Calculations on Y2MnRu3 in P63/mmc with r²SCAN yield an yttrium 4d occupation number per atom of 2.1, an occupied Y 4d band center relative to the Fermi level of -2.13 eV, a manganese 3d occupation number per atom of 5.5, an occupied Mn 3d band center relative to the Fermi level of -2.90 eV, a ruthenium 4d occupation number per atom of 7.4 and an occupied Ru 4d band center relative to the Fermi level of -2.30 eV.